DFT results

At the DFT (r2SCAN) level, trigonal Ba4Nb2O9 in P321 shows a K0 of 80 GPa.

At the DFT (r2SCAN) level, CaPtSi3 in I4mm shows a volume of 17.6 A^3/atom.

According to r2SCAN+U, tetragonal molybdic oxide in P4/nmm has a density ρ of 4.21 g cm⁻³ and an energy relative to competing phases of 27 meV per atom. Experimentally, MoO3 (orthorhombic, Pnma) has a density of 4.69 g/cm³.

At the DFT (r2SCAN) level, L12 Fe3Pt in Pm-3m shows a density ρ of 11.46 g cm⁻³, an energy relative to competing phases of 52 meV per atom, an E_coh per atom of 5.07 eV atom⁻¹ and a N(EF) of 0.93 per eV per atom.

According to r2SCAN+rVV10, monoclinic K2Sr3I8 in C2/m has a density ρ of 3.56 g cm⁻³, an energy relative to competing phases of 39 meV per atom and an E_coh per atom of 3.31 eV atom⁻¹.

At the DFT (r2SCAN) level, cubic CaZn3Pt4O12 (100) in Im-3 (remark: may be polar) shows a γ_surf of 1.67 J/m2.

At the derived from diffusion Monte Carlo on cohesion (with LDA's fixed nodes) and from the RPA on formation and cohesion (on r2SCAN's orbitals) level, trigonal Se in P3121 shows a cohesive-energy deficit in the random-phase approximation (RPA) of 0.10 eV atom⁻¹.

At the DFT (r2SCAN) level, orthorhombic VAu2 in Immm shows a K0 of 142 GPa.

At the DFT (r2SCAN) level, rhombohedral Fe6CoAl in R-3m shows a magnetization μ_0M (r2SCAN) of 2.10 T, a μ0H_a (r2SCAN, self-consistent) of 0.2 T, an upper bound on (BH)_max from self-consistent r2SCAN of 349 kJ/m³ and a hardness parameter κ from self-consistent r2SCAN calculations of 0.24.

At the DFT (r2SCAN) level, cubic La3PdIn in Pm-3m shows a magnetization M of 0.00 Bohr magnetons per atom.

At the r2SCAN+rVV10 level, hexagonal ErPbH (10-10) in P-6m2 shows a γ_surf of 0.93 J/m2.

At the r2SCAN+rVV10 level, the (20-1) surface of CuGaTeS in Cc shows a γ_surf of 0.56 J/m2.